transition-state theory on r2SCAN+rVV10 run on amorphous Si3N4 with 4.3 NH2 and 4.3 NH per nm², reaction Hthd → thd* + H* (by O-H scission, opening one of the surface's Si-N bonds; Hthd = 2,2,6,6-tetramethyl-3,5-heptanedione (enol)), 2.33 nm² cell, gas at 10 Pa (remark: this method missed its lab check on sticking probabilities; its edge-sharing tetrahedra may be unusually reactive; one patch of a glass that a learned potential made; the product can fall back, so it assumes a further step that takes 1 s; the slab has a lower form; with estimated vibrations) finished: log10(r_net / s⁻¹) per site at 150 °C, competing reactions neglected = -8.8, log10(r_net / s⁻¹) per site at 250 °C, competing reactions neglected = -10.0, log10(r_net / s⁻¹) per site at 350 °C, competing reactions neglected = -10.9, log10(r_net / s⁻¹) per site at 450 °C, competing reactions neglected = -11.5
transition-state theory on r2SCAN+rVV10 run on bare ruthenium(0001), reaction MoO2Cl2 → MoO2Cl2* (between the inhibitors) at a full inhibitor layer of butanethiol (bound by BuSH → C4H9S* + ½ H2; 5.7 per nm²), less one molecule per cell,, 1.57 nm² cell, gas at 10 Pa (remark: not checked against measurements; from a constrained structure, not a true saddle; the adsorbed precursor is ionized, so this holds only at about one per cell; the top may be a constrained point on the way into the layer; with estimated vibrations) finished: log10(r_net / s⁻¹) per site at 250 °C, competing reactions neglected = 3.1, log10(r_net / s⁻¹) per site at 400 °C, competing reactions neglected = 2.3, log10(r_net / s⁻¹) per site at 550 °C, competing reactions neglected = 1.9
transition-state theory on HSE06-D3(BJ)//r2SCAN+rVV10 run on methylated amorphous SiO2 (a model of SiOCH), with 2.8 Si-CH3 and 1.4 OH per nm², reaction ethanedithiol → C2H5S2* + H* (by S-H scission, opening one of the surface's Si-O bonds; ethanedithiol = 1,2-ethanedithiol), 1.45 nm² cell, gas at 10 Pa (remark: r2SCAN+rVV10 missed its lab check on sticking probabilities; one patch of a glass that a learned potential made; the product can fall back, so it assumes a further step that takes 1 s; the slab may have a lower form) finished: log10(r_net / s⁻¹) per site at 150 °C, competing reactions neglected = -8.6, log10(r_net / s⁻¹) per site at 250 °C, competing reactions neglected = -9.5, log10(r_net / s⁻¹) per site at 350 °C, competing reactions neglected = -10.1, log10(r_net / s⁻¹) per site at 450 °C, competing reactions neglected = -10.5
transition-state theory on r2SCAN+rVV10 run on bare tungsten(110), reaction HfCp2Me2 → Hf(C5H5)2Me* + Me* (HfCp2Me2 = bis(cyclopentadienyl)dimethylhafnium) at a full inhibitor layer of butanal (bound by butanal → C4H7O* + ½ H2; 4.0 per nm²), less one molecule per cell,, 1.48 nm² cell, gas at 10 Pa (remark: not checked against measurements; a higher saddle may lie on the way; from a constrained structure, not a true saddle; other bonds change too; the inhibitors move aside, over an unknown barrier; the top may be a constrained point on the way into the layer; with estimated vibrations) finished: log10(r_net / s⁻¹) per site at 150 °C, competing reactions neglected = 1.4, log10(r_net / s⁻¹) per site at 250 °C, competing reactions neglected = 0.7, log10(r_net / s⁻¹) per site at 350 °C, competing reactions neglected = 0.3
transition-state theory on HSE06-D3(BJ)//r2SCAN+rVV10 run on amorphous Al2O3 with 7.2 OH per nm², reaction [C4H4N]* + MoO2Cl2 → Cl* + [C4H4N]MoO2Cl at a full inhibitor layer of pyrrole (bound by pyrrole + OH* → C4H4N* + H2O; 2.7 per nm²), 1.11 nm² cell, gas at 10 Pa (remark: not checked against measurements; one patch of a glass that a learned potential made; the slab has a lower form; with estimated vibrations) finished: log10(r_net / s⁻¹) per site at 250 °C, competing reactions neglected = -4.0, log10(r_net / s⁻¹) per site at 400 °C, competing reactions neglected = -3.4, log10(r_net / s⁻¹) per site at 550 °C, competing reactions neglected = -3.0
transition-state theory on ωB97M-V//r2SCAN+rVV10 run on a-HfO₂ with an OH site density of 6.7 sites/nm², reaction [CH3S]* + Hf(NMe2)4 → NMe2* + [CH3S]Hf(NMe2)3 (Hf(NMe2)4 = tetrakis(dimethylamido)hafnium) at a full inhibitor layer of methanethiol (bound by MeSH + OH* → CH3S* + H2O; 3.3 per nm²), 1.19 nm² cell, gas at 10 Pa (remark: not checked against measurements; from a constrained structure, not a true saddle; one patch of a glass that a learned potential made; the products lie above the transition state; the separated products may be too high; with estimated vibrations) finished: log10(r_net / s⁻¹) per site at 150 °C, competing reactions neglected = -3.7, log10(r_net / s⁻¹) per site at 250 °C, competing reactions neglected = -4.4, log10(r_net / s⁻¹) per site at 350 °C, competing reactions neglected = -5.0